DFT results

DFT (r2SCAN) predicts that TiCrB3 [Cmcm] has a relative change in magnetic moments Δm/m at ΔV/V = +1% of 8.07 %.